{"compound": "monoclinic Pb2Zr3O8", "space_group": "C2/m", "system": "(010)-plane biaxial strain: +1.5%", "method": "HSE06", "longest center-to-vertex distance in the O coordination polyhedron [Å]": 2.308, "relative change in the (010) interplanar spacing [%]": -0.650}
{"compound": "tetragonal Y4FeZn3", "space_group": "P4/mmm", "method": "HSEsol", "remark": "doubtful: the cell isn't fully relaxed", "net magnetization [μB per atom]": 0.19}
{"compound": "tetragonal Sr2Pd3Sb4", "space_group": "P-4m2", "system": "keeping the Sr2Ni3Sb4 lattice", "method": "HSE06", "DOS near E_F (about ±0.2 eV) [states/eV per atom]": 0.285}
{"compound": "orthorhombic ordered AlP0.2As0.8", "space_group": "Imm2", "method": "GFN1-xTB (tight binding)", "remark": "without LO-TO splitting", "maximum zone-center phonon frequency (no LO-TO splitting) [cm⁻¹]": 414}